DFT results

tetragonal lanthanum rhodium zinc phosphide (La2Rh4ZnP3) in P-4m2 was studied in DFT-r2SCAN, where its shortest Rh–P distance equals 2.35 angstrom, its shortest Rh–Zn distance equals 2.45 angstrom and its shortest La–Rh distance equals 3.15 angstrom.
orthorhombic Nb10Si3B3 in Fmm2 was studied in DFT-r2SCAN, where its density of states at the Fermi level equals 0.24 per eV per atom.
tetragonal intermetallic ScHf4Co5 in P4/mmm was studied in r²SCAN with spin–orbit coupling, where its magnetocrystalline anisotropy energy per unit volume equals 1.11 MJ/m³, its MAE equals 0.22 meV per magnetic atom, its anisotropy field Ba equals 9.4 T, its hardness parameter κ equals 3.98, its theoretical limit of the magnetic energy product (BH)_max equals 18 kJ/m³ and its spin magnetisation equals 0.30 T.
Within r²SCAN shifted to the HSE06 gap, rhombohedral lithium magnesium zinc fluoride (Li2MgZnF6) in R3 is found to have an E_onset (direct absorption, α = 1/μm) of 8.91 eV, a calculated optical absorption onset relative to Eg of 0.54 eV, an E_onset (direct absorption, α = 10/μm) of 9.55 eV, a direct optical absorption coefficient α at λ = 589 nm of 0.00 per μm and a photovoltaic efficiency limit of a 0.5 μm film from direct optical transitions of 0.0 %.
Within r²SCAN+rVV10, Si2As2O7 in P-1 is found to have a mean net atomic charge of Si from Bader analysis of 3.34 e, a mean net atomic charge of As from Bader analysis of 1.92 e and a mean net atomic charge of O from Bader analysis of -1.50 e.
Within DFT-r2SCAN, cubic intermetallic Sc4IrAg in F-43m is found to have a density of states at the Fermi level of 0.95 per eV per atom.
Within DFT-r2SCAN, orthorhombic yttrium iridium arsenide (Y2IrAs) in Amm2 is found to have an unscreened plasma frequency of 2.27 eV, a root mean square (RMS) electron velocity on the Fermi surface of 4.12 ×10⁵ m/s, a product of resistivity and mean free path of 44.3 ×10⁻¹⁶ Ω m², a lowest free-carrier plasma energy of 0.92 eV, a largest principal value of ωp of 2.97 eV and a resistivity–mean free path product along the best axis of 31.9 ×10⁻¹⁶ Ω m².
Within DFT-r2SCAN, orthorhombic Sr4NF5 in Immm is found to have a ΔEf of -3.32 eV/atom.
hexagonal iron boride (Fe7B3) in P63mc was studied in DFT-r2SCAN, where its mean net atomic charge of Fe from Bader analysis equals 0.34 e and its mean net atomic charge of B from Bader analysis equals -0.78 e.
Within DFT-r2SCAN, hexagonal intermetallic Zr6CoSn2 in P-62m is found to have a C11 of 191 GPa, a C12 of 69.9 GPa, a C13 of 89.7 GPa, a C33 of 162 GPa and a C44 of 75.1 GPa.
Within r²SCAN+U, trigonal barium nickel tin oxide (Ba3NiSn2O9) in P-3m1 is found to have a shear modulus G of 80.9 GPa, an E of 196 GPa, a Poisson's ratio σ of 0.21, a calculated density of 6.98 g/cm^3, a bulk modulus of 112 GPa and a universal anisotropy index A^U of 0.06.
tetragonal intermetallic YTi2Ir3 in P4/mmm was studied in DFT-r2SCAN (remark: metallic, and in good metals electrons carry most of the heat), where its bulk modulus divided by modulus of rigidity equals 2.27, its longitudinal elastic wave velocity (vl) equals 4.87 km/s, its transverse speed of sound equals 2.57 km/s, its average sound velocity equals 2.87 km/s, its Debye temperature θD equals 336 K and its minimum phonon thermal conductivity equals 0.86 W/(m·K).
trigonal Mg2Al2Te2S3 in P-3m1 was studied in r²SCAN+rVV10, where its bulk modulus divided by modulus of rigidity equals 1.69, its longitudinal elastic wave velocity (vl) equals 4.32 km/s, its transverse speed of sound equals 2.48 km/s, its average sound velocity equals 2.76 km/s, its Debye temperature θD equals 285 K and its minimum phonon thermal conductivity equals 0.62 W/(m·K).
Within r²SCAN+rVV10, orthorhombic CsSrI3 (cesium strontium iodide) in Cmcm is found to have an average electron effective mass of 0.60 m_e.
orthorhombic lead iridium oxide (Pb2IrO6) in Pnnm was studied in DFT-r2SCAN, where its calculated energy gap including spin-orbit interaction equals 0.00 eV.
cryolite-type Na3TiF6 was studied in r²SCAN+U, where its average atomic basin volume of sodium from Bader analysis equals 8.2 Å^3, its average atomic basin volume of titanium from Bader analysis equals 8.0 Å^3 and its average atomic basin volume of fluorine from Bader analysis equals 15.6 Å^3.
Within r²SCAN with spin–orbit coupling, NiAs-type iron monoantimonide is found to have a magnetocrystalline anisotropy energy per unit volume of 1.97 MJ/m³ and a MAE of 0.45 meV per magnetic atom.
monoclinic hafnium titanium nitride (HfTiN) in C2/m was studied in DFT-r2SCAN, where its ρλ along the worst axis equals 22.2 ×10⁻¹⁶ Ω m².
Within DFT-r2SCAN, tetragonal niobium gallium antimonide (Nb2GaSb3) in P-4m2 is found to have a ΔEf of -0.32 eV/atom.
Within DFT-r2SCAN, gamma-brass Au5Zn8 is found to have an ε1 at 633 nm of -16 and an imaginary dielectric function ε2(633 nm) of 35.
Within DFT-HSE06, monoclinic Na2CrH2F8 in C2/m is found to have a magnitude of the largest Cr magnetic moment within atomic spheres of 1.64 μB.
Within r²SCAN+rVV10, rhombohedral rubidium scandium zirconium selenide (Rb3Sc3ZrSe8) in R-3m is found to have an average electron effective mass of 0.84 m_e.
MgZnSe2 in Pmc21 was studied in r²SCAN+rVV10, where its shear modulus G equals 21.0 GPa, its E equals 56.3 GPa, its Poisson's ratio σ equals 0.34, its calculated density equals 4.24 g/cm^3, its bulk modulus equals 58.2 GPa and its universal anisotropy index A^U equals 0.19.
Cs2KAcCl6 in P21/c was studied in r²SCAN+rVV10, where its number of 5p electrons per cesium atom in filled states equals 6.0, its cesium 5p band centre (filled states only, valence band top at zero) equals -5.58 eV, its number of 3p electrons per potassium atom in filled states equals 6.0, its potassium 3p band centre (filled states only, valence band top at zero) equals -10.54 eV, its number of 6d electrons per actinium atom in filled states equals 1.6 and its number of 5f electrons per actinium atom in filled states equals 0.5.